Computed values

| formula | system | method | energy change of the cation on relaxation from the neutral geometry (with rearrangement) [eV] | energy change of the anion on relaxation from the neutral geometry [eV] |
|---|---|---|---|---|
| gaseous RuO2H2 | name: dihydridodioxoruthenium | ωB97M-V//ωB97X-D3(BJ) | -1.01 | -0.46 |